First-principles data

Task: estimate the BLYP result for LaScTa2O8 (Cm) (+1% uniaxial strain along [100]).
Answer: electron band mass 1.53 m0